Calculations on neutral antisite In on the Sb sublattice (site 3 of 3) in Ga5InP3Sb3 in P1 (24-site supercell, all Δμ = 0 relative to the elemental phases) with HSE06 (remark: doubtful: it includes the strain energy of another functional's geometry) yield a ΔEf of 1.5 eV.

Calculations on a neutral Cd vacancy (site 1 of 2) in MgCd3O4 in Cmmm (32-atom cell, from the pure elements) with SCAN (remark: doubtful: it includes the strain energy of another functional's geometry) yield a ΔEf of 3.5 eV.

With HSE06, we obtain for a neutral Ag vacancy in La5Ag2Sb in I4/mcm (32-atom cell, from the pure elements) (remark: doubtful: it includes the strain energy of another functional's geometry) a ΔEf of 1.0 eV.

Calculations on a neutral vacant S site (next to 3 Li, 2 Mn and 1 Sc) in MnScLi2S4 in P2/m (32-site supercell, all Δμ = 0 relative to the elemental phases) with HSE06 (remark: doubtful: it includes the strain energy of another functional's geometry) yield a ΔEf of 0.0 eV.

With PET-OMAD-S (machine-learned potential), we obtain for a neutral B interstitial in V5B2C in I4/mcm (32-site supercell, all Δμ = 0 relative to the elemental phases) a ΔEf of 0.7 eV.

With PET-OMat-S (machine-learned potential), we obtain for a neutral Rh vacancy in CrFe4Rh in F-43m (24-atom cell, from the pure elements) a ΔEf of 2.9 eV.

Calculations on a neutral vacant La site (14-fold site) in Sn3Co2La9 in P-3m1 (28-site supercell, all Δμ = 0 relative to the elemental phases) with r²SCAN+rVV10 yield a ΔEf of 2.2 eV.

Calculations on a neutral vacant Sn site (next to 4 Cu) in Sn6InCu3Au2 in Cm (36-site supercell, all Δμ = 0 relative to the elemental phases) with r²SCAN (remark: doubtful) yield a ΔEf of 0.3 eV.